First-principles data

According to DFT-PBE, GeSi21Sn2 [Cmm2] has a density of 2.724 g/cm³, a mean distance to the nearest neighbour of 2.386 Å, a lattice constant a of 9.560 Å, a lattice constant b of 11.79 Å, a lattice constant c of 9.733 Å and a mean distance from Ge to its 4 nearest neighbours of 2.441 Å. According to BLYP, the (11-20) surface plane of AsIn2P [P3m1] (slab thickness = 8.4 Å) has an electron affinity of 3.80 eV. According to DFT-PBE, a neutral Al monovacancy in galaxite (Al2MnO4) (calculated in a cell of 28 atoms) (remark: doubtful) has a net spin moment of the cell of 0.001 μB and a largest spin moment on one atom of 3.291 μB. At the DFT (LDA) level, the neutral O interstitial in fcc Cu (calculated in a cell of 27 atoms) shows a largest shift of a host atom of 0.156 Å.